DFT results

| Formula | Symmetry | Case | measured | Functional | Remark | Result |
|---|---|---|---|---|---|---|
| CoPd | R-3m | - | CoPd (phase not stated): ordered moment = 1.97 μB (for Co, neutron diffraction) | GGA-PBEsol | - | density of states within about 0.4 eV of the Fermi level 1.189 states/eV per atom; spin polarisation near the Fermi level -69.46 %; largest spin moment on one atom 1.868 μB |
| Ti3Nb2N5 | I4/mmm | P substituting for N (next to 6 Ti), 10% P | - | GGA-PBEsol | - | density of states within about 0.4 eV of the Fermi level 0.444 states/eV per atom |
| YCo2Ge2 | I4/mmm | neutral Co-on-Ge antisite, 25-atom cell | - | GGA-PBEsol | doubtful: the average over energy may be far from the value at the Fermi level itself, and can even change the other way | density of states within about 0.4 eV of the Fermi level 0.787 states/eV per atom |
| cubic In₄NP₃ | P4̄3m, #215 | - | - | GGA-PBEsol | doubtful | density of states within about 0.4 eV of the Fermi level 0.060 states/eV per atom |
| Ru2RhPt | Pmm2 | Au substituting for Ru (next to 2 Pt, 4 Rh and 6 Ru), 6.25% Au | - | GGA-PBEsol | - | density of states within about 0.4 eV of the Fermi level 1.267 states/eV per atom |
| orthorhombic Ta₃W₅ | Pmmm, #47 | - | - | SCAN | - | density of states within about 0.4 eV of the Fermi level 0.538 states/eV per atom |
| rhombohedral Ge₅Si₂Sn₃ | R3m, #160 | As_Ge center (site 2 of 5), 6.67% As | - | GGA-PBE | - | density of states within about 0.4 eV of the Fermi level 0.132 states/eV per atom |
| monoclinic N₆NbTi₅ | C2/m, #12 | - | - | rev-vdW-DF2 | - | density of states within about 0.4 eV of the Fermi level 0.411 states/eV per atom |
| rhombohedral Mo₃Ta | R3̄m, #166 | Ta_Mo× center, 32-atom cell | - | optB88-vdW | - | density of states within about 0.4 eV of the Fermi level 0.526 states/eV per atom |
| alpha′-CoFe | - | - | ordered moment = 3 μB (B2, for Fe, ordered alloy, approximate value, polarised neutron diffraction) | WC | - | density of states within about 0.4 eV of the Fermi level 0.705 states/eV per atom; spin polarisation near the Fermi level -54.14 %; largest spin moment on one atom 2.802 μB |
| TaNb5N6 | R32 | Bi substituting for Nb (site 1 of 3), 20% Bi | - | GGA-PBE | - | density of states within about 0.4 eV of the Fermi level 0.337 states/eV per atom |
| orthorhombic Ge₄NbTi | Amm2, #38 | V_Nb× center, 30-atom cell | - | r²SCAN+D3(BJ) | - | density of states within about 0.4 eV of the Fermi level 0.365 states/eV per atom |
| monoclinic CN₂Zr₃ | P2₁/m, #11 | - | - | optB88-vdW | - | density of states within about 0.4 eV of the Fermi level 0.289 states/eV per atom |
| Mn3Fe3SbP2 | P-6 | - | - | LDA | - | density of states within about 0.4 eV of the Fermi level 0.690 states/eV per atom; spin polarisation near the Fermi level -55.74 %; largest spin moment on one atom 2.623 μB |
| CuO | P42/mmc | neutral Cu vacancy, 32-atom cell | - | GGA-PBE | - | density of states within about 0.4 eV of the Fermi level 0.532 states/eV per atom |
| CHf₂Sn MAX phase | P6₃/mmc, #194 | - | - | GGA-PBE | - | density of states within about 0.4 eV of the Fermi level 0.359 states/eV per atom |
| SnGeSi4 | Cm | P substituting for Si (site 3 of 8), 1 in 24 | - | r²SCAN | - | density of states within about 0.4 eV of the Fermi level 0.102 states/eV per atom |
| tetragonal CoNiSi₄ | P4/mmm, #123 | under -1% of biaxial strain in the (001) plane | - | optB88-vdW | - | density of states within about 0.4 eV of the Fermi level 0.183 states/eV per atom |
| tetragonal Sb₂Ti | I4/mcm, #140 | Cd_Sb center, 1 in 16 | - | r²SCAN | - | density of states within about 0.4 eV of the Fermi level 0.512 states/eV per atom |
| monoclinic Se₄SnTa | P2/m, #10 | Bi_Sn center, 1 in 4 | - | PBE+D3(BJ) | - | density of states within about 0.4 eV of the Fermi level 0.332 states/eV per atom |
| monoclinic C₄GeSi₅ | Cm, #8 | V_C× center (site 2 of 2), 30-atom cell | - | GGA-PBE | - | density of states within about 0.4 eV of the Fermi level 0.117 states/eV per atom |
| rhombohedral Al₂C₃Zr₅ | R3̄m, #166 | N_C center (site 1 of 2), 1 in 9 | - | LDA | - | density of states within about 0.4 eV of the Fermi level 0.334 states/eV per atom |
| orthorhombic Al₆Cu₃IrRu₄ | Amm2, #38 | Ga_Al center (site 3 of 6), 16.7% Ga | - | LDA | - | density of states within about 0.4 eV of the Fermi level 0.508 states/eV per atom |
| Hf3ZrC3N | R3m | Cl substituting for C (site 3 of 3), 1 in 12 | - | GGA-PBEsol | - | density of states within about 0.4 eV of the Fermi level 0.234 states/eV per atom |